First-principles data

According to HSE06 at r²SCAN's lattice, the V_Al–Si_Al pair in wurtzite AlN (C1 geometry, q = 0) has a d_min(Si–N) at the defect of 1.688 Å.